Calculated properties

| Compound | Symmetry | Theory | Surface energy [J/m2] |
|---|---|---|---|
| YSiHBrF3 (001) surface | #6 | DFT (r2SCAN) | 0.0 |